Q: What does PBE0-D3(BJ)//ωB97X-D3(BJ) give for the reactant complex of the gas-phase oxidative addition CuCp + CH3OH → CuH(CH3O)Cp (singlet spin state) (remark: not checked against measurements)?
A: The enthalpy at 298 K relative to the separated reactants is -86.4 kJ/mol.

Q: What does r²SCAN molecular dynamics give for the recoil ejection of Si(NH2) from the surface of amorphous Si2N2O with 1.7 NH2, 3.4 OH and 3.4 NH per nm² (kick along the outward normal to the group Si(NH2) as a whole, which has 2 Si-O and 1 Si-N bonds to the surface and whose Si lies 2.33 Å below the highest atom, 1.18 nm² cell at 0 K) (remark: not checked against measurements; a weaker kick sends it skimming sideways, and might free it in the end; a learned potential made the glass; the threshold for a recoil of one of its atoms alone could be quite different)?
A: The threshold recoil energy is 21.0 eV and the ratio of the threshold recoil energy to the frozen-atom removal energy is 1.46.

Task: estimate the PBEsol on rescaled r²SCAN geometries result for an unsupported (11-20) film with a thickness of 1.2 nm, made of intermetallic Ni2Al3 in P-3m1 (6-atomic-layer-thick film).
Answer: density of states at the Fermi level 0.385 states/(eV atom)

Q: What does r²SCAN give for an O atom (bonded to 2 In, 1 Ga and 1 Zn at 1.88 to 2.40 Å) in amorphous oxide with a metal composition of In:Ga:Zn = 2:1:3 (defect-free, melt-quenched sample 7) (remark: such values missed their lab check; a learned potential made the glass; the sign means little, as η is near 1)?
A: The quadrupole coupling C_Q of ¹⁷O is 3.48 MHz and the field-gradient asymmetry η is 0.92.

Q: What does rev-vdW-DF2 give for the surface reaction HCN(a) → CH(a) + N(a) on the Si termination of tetragonal WSi2(112) in the presence of 12.1 preadsorbed N atoms per nm² (in-plane cell area 1.24 nm²) (remark: this method missed its lab check on clean surfaces' barriers; the surface itself rearranges; the layer rearranges into a lower form than its reference; the layer has a lower arrangement that the search missed; the barrier may be too high, as the path starts above the reactants' lowest state; the saddle has no imaginary mode on a rigid slab; counts from the reactant's rearranged layer; the top may be too high, as its layer is in a higher form than the reactant's; may include a further rebuilding of the surface; a lower path, on which other bonds change too, may exist; the barrier may be too low, as DFT didn't follow the whole path)?
A: The activation barrier from the adsorbed reactant is 1.86 eV.

Q: What does LAK ΔSCF on r²SCAN geometries give for a Zn atom (neighbours O at 1.87, 1.87 and 1.99 Å; nearest metal Zn at 2.86 Å; 2.24 Å from the defect) at an O vacancy (charge +2; the missing O was bonded to 1 In, 2 Ga and 1 Zn; nearest metals In at 1.9 Å, Ga at 2.2 Å, Zn at 2.2 Å, Ga at 2.3 Å and Zn at 2.9 Å) in amorphous oxide with a metal composition of In:Ga:Zn = 2:1:1 (remark: not checked against measurements; a learned potential made the glass; without the cell's charged background, about 0.2 eV higher per unit of positive charge)?
A: The core-level Zn 2p binding-energy shift (relative to its element's mean in the defect-free film) is 1.01 eV.

Q: What does DD-r²SCAN give for a complex of a Zn vacancy defect and substitutional S on the O site in wurtzite ZnO in P63mc (lowest-energy structure taken separately for each charge) (remark: not checked against measurements)?
A: The lowest principal value of the elastic dipole (positive if it expands the crystal) (charge -2, Fermi level at the valence band top) is 6.0 eV, the middle principal value of the elastic dipole (positive if it expands the crystal) (charge -2, Fermi level at the valence band top) is 7.2 eV and the highest principal value of the elastic dipole (positive if it expands the crystal) (charge -2, Fermi level at the valence band top) is 7.9 eV.

Task: estimate the ωB97M-V/SMD//B3LYP-D4 result for the second transition state in the aqueous oxidation of the Si-Si bond of SiH(OH)-Si on an edge of a ten-atom cage cut from silicon and capped with H, as on a (100) face (a cluster model of silicon) by ClO⁻ (3 further explicit waters, etchant at 1 mol/L, multistep oxidation; at this point: Si-O forms, Si-Si breaks and O-Cl breaks).
Answer: Si-Si Wiberg bond order (bond to the leaving group) 0.74, intrinsic atomic orbital charge on the central Si 0.86 e and intrinsic atomic orbital charge on the leaving Si 0.00 e